At the HSE level, monoclinic Ga3BN4 [Cm] shows a calculated minimum direct band gap of 3.64 eV and a calculated Eg (with SOC) of 3.64 eV.
According to r²SCAN, orthorhombic LaNi2In5 [Immm] has an imaginary part of the dielectric constant due to interband transitions at 0.5 eV of 37, an imaginary part of the dielectric constant due to interband transitions at 0.75 eV of 39, an imaginary part of the dielectric constant due to interband transitions at 1 eV of 32, an imaginary part of the dielectric constant due to interband transitions at 1.25 eV of 29, an imaginary part of the dielectric constant due to interband transitions at 1.5 eV of 27 and an imaginary part of the dielectric constant due to interband transitions at 2 eV of 20.
According to r²SCAN, tetragonal Ba2SrAg3O6 [P4/mmm] has an imaginary part of the dielectric constant due to interband transitions at 0.5 eV of 6.7, an imaginary part of the dielectric constant due to interband transitions at 0.75 eV of 1.6, an imaginary part of the dielectric constant due to interband transitions at 1 eV of 3.8, an imaginary part of the dielectric constant due to interband transitions at 1.25 eV of 5.0, an imaginary part of the dielectric constant due to interband transitions at 1.5 eV of 4.6 and an imaginary part of the dielectric constant due to interband transitions at 2 eV of 1.6.
According to r²SCAN, orthorhombic Fe3Ir5 [Cmmm] has a bulk modulus B of 276 GPa.
At the r²SCAN level, orthorhombic Ag8TiSe6 [Pmn21] shows a VB1–VB2 splitting of 0.00 eV.
At the r²SCAN level, orthorhombic La3Pt4Sb4 [Immm] shows a Bader volume averaged over La sites of 22.8 Å3, a Bader volume averaged over Pt sites of 25.6 Å3 and a Bader volume averaged over Sb sites of 25.1 Å3.
At the r²SCAN level, rhombohedral Ti6ZnC [R-3] shows a Bader volume averaged over Ti sites of 14.7 Å3, a Bader volume averaged over Zn sites of 22.1 Å3 and a Bader volume averaged over C sites of 14.2 Å3.
At the r²SCAN+U+rVV10 level, monoclinic Cs2MoBr4Cl2 [C2/m] shows an electron effective mass mn* (density of states) of 3.8 mₑ, an effective density of states for electrons at T = 300 K of 1.9e+20 per cm³, an energy of the next same-spin conduction band above the lowest conduction band of 1.36 eV, an effective mass of a hole (m*h) of 3.7 mₑ, a density-of-states mass md* for holes of 3.7 mₑ and an effective density of states in the valence band at 300 K of 1.8e+20 per cm³.
According to r²SCAN, monoclinic KAgHfS3 [P21/m] has an E_hull of 8 meV/atom, an atomisation energy per atom of 4.53 eV atom⁻¹, a crystal density of 4.97 g/cm³ and a heat of formation with spin-orbit effects included of -1.369 eV atom⁻¹.
At the r²SCAN+U level, K2Co(SeO3)2 [C2/m] shows a stiffness coefficient c11 of 135 GPa, a stiffness coefficient c12 of 50.1 GPa, a stiffness coefficient c13 of 24.7 GPa, a stiffness coefficient c22 of 143 GPa, a stiffness coefficient c23 of 24.6 GPa and a stiffness coefficient c33 of 88.7 GPa.
At the r²SCAN level, monoclinic Y4GaBi [C2/c] shows a minimum yttrium–gallium bond distance d_min of 3.01 Å and a minimum yttrium–bismuth bond distance d_min of 3.22 Å.
According to r²SCAN, orthorhombic CaAgZn2 [Cmcm] has an Ag 4d PDOS per atom integrated over occupied states of 9.9, an occupied Ag 4d band centre relative to EF of -5.24 eV, a Zn 3d PDOS per atom integrated over occupied states of 10 and an occupied Zn 3d band centre relative to EF of -7.47 eV.
According to r²SCAN+rVV10, triclinic C16H11BrN2O3 [P-1] has a Vzz(Br) of 76.8 ×10²¹ V/m², an asymmetry parameter of the electric field gradient at Br of 0.09, an absolute value of the nuclear quadrupole coupling constant of bromine of 574 MHz and a Br NQR frequency ν_NQR (highest line) of 287 MHz.
According to r²SCAN+rVV10, monoclinic CsNaSrCl4 [P21/m] has a VB1–VB2 splitting of 0.09 eV.
At the r²SCAN level, monoclinic AgSnTeO6 [C2/c] shows an E(VB) − E(VB−1) in the spin channel of the valence-band maximum of 0.36 eV.
At the r²SCAN level, triclinic WTe3O12 [P-1] shows a VB1–VB2 splitting of 0.00 eV.